| Crystal | Space group | Case | Functional | Result |
|---|---|---|---|---|
| monoclinic NaKCsI₃ | C2/m, No. 12 | - | r2SCAN meta-GGA | m_e* 0.34 m_e |
| (010)-oriented orthorhombic Mo₃Nb₂Ti surface | Amm2, No. 38 | 4.6 Å thick film | GGA-PBEsol | DOS within ~0.2 eV of E_F 1.319 states/eV per atom |